Simulation summary

formula	system	method	remark	result
one Sr atom on free-standing pristine monolayer 1T-PtS2	where it lands, in a periodic sheet of 48 atoms	HSE06+rVV10 on r2SCAN+rVV10 geometries	-	HOMO level, with the atom-side vacuum level as zero -4.42 eV; absolute LUMO level on the vacuum scale, atom side -3.27 eV
single Pt atom on freestanding monolayer h-BN with a tetravacancy (one B and its three nearest neighbours missing)	where it lands, in a periodic sheet of 68 atoms	r2SCAN+rVV10	-	HOMO level, with the atom-side vacuum level as zero -5.15 eV; absolute LUMO level on the vacuum scale, atom side -2.11 eV
one Ti adatom on free-standing monolayer 1H-MoS2 with a pore made by emptying the three S columns around one ring	where it lands, in a periodic sheet of 75 atoms	r2SCAN+rVV10	-	HOMO level, with the atom-side vacuum level as zero -5.53 eV; absolute LUMO level on the vacuum scale, atom side -5.05 eV
one Au atom on free-standing monolayer 1H-WSe2 with O in place of one Se of the upper face	where it lands from above, in a periodic sheet of 81 atoms	HSE06+rVV10 on r2SCAN+rVV10 geometries	-	HOMO level, with the atom-side vacuum level as zero -5.14 eV; absolute LUMO level on the vacuum scale, atom side -4.19 eV
free-standing monolayer 1H-MoSe2 with two Se vacancies, one in each face and as close as they can be	in a periodic sheet of 79 atoms	r2SCAN+rVV10	-	HOMO energy relative to the vacuum level -5.60 eV; LUMO energy relative to the vacuum level -4.43 eV
one Al atom on free-standing monolayer 1H-WS2 with a vacancy of one W and three of its S neighbours (cut from the upper face)	where it lands from above, in a periodic sheet of 77 atoms	r2SCAN+rVV10	-	HOMO level, with the atom-side vacuum level as zero -5.60 eV; absolute LUMO level on the vacuum scale, atom side -5.23 eV
single Pd atom on freestanding monolayer h-BN with a tetravacancy (one N and its three nearest neighbours missing)	where it lands, in a periodic sheet of 68 atoms	HSE06+rVV10 on r2SCAN+rVV10 geometries	-	HOMO level, with the atom-side vacuum level as zero -6.45 eV; absolute LUMO level on the vacuum scale, atom side -5.25 eV
one W adatom on free-standing monolayer 1H-MoS2 with a 21.8° pentagon-heptagon tilt boundary containing Mo-Mo bonds	where it lands, in a periodic sheet of 120 atoms	r2SCAN+rVV10	the cell has a second, opposite boundary	HOMO level, with the atom-side vacuum level as zero -5.38 eV; absolute LUMO level on the vacuum scale, atom side -5.14 eV
one Sc atom on a free-standing pristine MoSe2 monolayer with the trigonal prismatic 1H structure	where it lands, in a periodic sheet of 81 atoms	HSE06+rVV10 on r2SCAN+rVV10 geometries	-	HOMO level, with the atom-side vacuum level as zero -3.86 eV; absolute LUMO level on the vacuum scale, atom side -3.43 eV
one Mo atom on free-standing monolayer 1T-SnS2 with two S vacancies, one in each face and as close as they can be	where it lands, in a periodic sheet of 46 atoms	r2SCAN+rVV10	-	HOMO level, with the atom-side vacuum level as zero -6.04 eV; absolute LUMO level on the vacuum scale, atom side -5.22 eV
single Al atom on a freestanding hexagonal-phase SiO2 bilayer, pristine	where it lands, in a periodic sheet of 84 atoms	r2SCAN+rVV10	-	HOMO level, with the atom-side vacuum level as zero -3.25 eV; absolute LUMO level on the vacuum scale, atom side -2.51 eV
isolated Sn atom on defective free-standing ML 1T-HfS2 (one V_S, upper S sublayer)	where it lands from above, in a periodic sheet of 47 atoms	r2SCAN+rVV10	the spin state depends on the k-mesh	HOMO level, with the atom-side vacuum level as zero -4.96 eV; absolute LUMO level on the vacuum scale, atom side -4.86 eV
single Bi atom on unsupported 1H-phase MoS2 monolayer with one Mo atom removed	where it lands, in a periodic sheet of 80 atoms	r2SCAN+rVV10	-	HOMO level, with the atom-side vacuum level as zero -5.26 eV; absolute LUMO level on the vacuum scale, atom side -4.70 eV
Cs adatom on freestanding h-BN monolayer with one B vacancy and 3 O substituents on its rim	where it lands, in a periodic sheet of 71 atoms	HSE06+rVV10 on r2SCAN+rVV10 geometries	-	HOMO level, with the atom-side vacuum level as zero -2.27 eV; absolute LUMO level on the vacuum scale, atom side -1.77 eV
free-standing monolayer 1H-MoS2 with a vacancy of one Mo and all its six S neighbours	in a periodic sheet of 74 atoms	r2SCAN+rVV10	-	HOMO energy relative to the vacuum level -5.71 eV; LUMO energy relative to the vacuum level -5.42 eV
one Cu atom on free-standing monolayer 1H-MoS2 with two S vacancies, one in each face and as close as they can be, at 2% biaxial tension	where it lands, in a periodic sheet of 79 atoms	HSE06+rVV10 on r2SCAN+rVV10 geometries	-	HOMO level, with the atom-side vacuum level as zero -5.77 eV; absolute LUMO level on the vacuum scale, atom side -4.69 eV
one Sn atom on a free-standing h-BN sheet, one layer thick, with a 21.8° grain boundary built from 5-7 dislocation cores with B-B bonds	where it lands from above, in a periodic sheet of 96 atoms	r2SCAN+rVV10	the cell has a second, opposite boundary	HOMO level, with the atom-side vacuum level as zero -3.90 eV; absolute LUMO level on the vacuum scale, atom side -2.56 eV
one Sn atom on a free-standing trigonal-prismatic (1H) MoSe2 monolayer with two adjacent Se top-bottom pairs missing	where it lands, in a periodic sheet of 77 atoms	HSE06+rVV10 on r2SCAN+rVV10 geometries	-	HOMO level, with the atom-side vacuum level as zero -5.65 eV; absolute LUMO level on the vacuum scale, atom side -4.47 eV
one Ti atom on free-standing pristine monolayer 1T-ZrS2	where it lands, in a periodic sheet of 48 atoms	HSE06+rVV10 on r2SCAN+rVV10 geometries	-	HOMO level, with the atom-side vacuum level as zero -5.04 eV; absolute LUMO level on the vacuum scale, atom side -4.61 eV
Bi adatom on free-standing 1H-MoSe2 monolayer with a MoSe_6 vacancy, one Mo removed with all six nearest Se	where it lands, in a periodic sheet of 74 atoms	HSE06+rVV10 on r2SCAN+rVV10 geometries	-	HOMO level, with the atom-side vacuum level as zero -5.59 eV; absolute LUMO level on the vacuum scale, atom side -5.06 eV
single In atom on unsupported 1H-phase MoSe2 monolayer with one Mo atom removed	where it lands, in a periodic sheet of 80 atoms	HSE06+rVV10 on r2SCAN+rVV10 geometries	-	HOMO level, with the atom-side vacuum level as zero -5.71 eV; absolute LUMO level on the vacuum scale, atom side -4.60 eV
single Cr atom on freestanding monolayer 1H-WSe2 with an O_Se substitutional defect in the upper face	where it lands from above, in a periodic sheet of 81 atoms	HSE06+rVV10 on r2SCAN+rVV10 geometries	-	HOMO level, with the atom-side vacuum level as zero -4.00 eV; absolute LUMO level on the vacuum scale, atom side -3.58 eV
single Mg adatom on a defect-free, free-standing h-BN monolayer	where it lands, in a periodic sheet of 72 atoms	r2SCAN+rVV10	-	HOMO level, with the atom-side vacuum level as zero -4.76 eV; absolute LUMO level on the vacuum scale, atom side -1.33 eV
one Ni atom on defective free-standing monolayer 1H-MoS2 (a single V_S in the upper face) under 4% biaxial tension	where it lands from above, in a periodic sheet of 80 atoms	r2SCAN+rVV10	-	HOMO level, with the atom-side vacuum level as zero -5.75 eV; absolute LUMO level on the vacuum scale, atom side -5.00 eV